DFT results

Within DFT-HSE06, the (101) surface plane of ZnCu2Cl4 in I-42m (film thickness 9.5 Å) is found to have a calculated smallest direct gap of 3.533 eV.

A (001)-oriented slab of ZrMgN2 (~11 Å thick ({11-20} of the parent hexagonal lattice), outermost Mg replaced by Cd) was studied in DFT (LDA), where its calculated smallest direct gap equals 1.591 eV.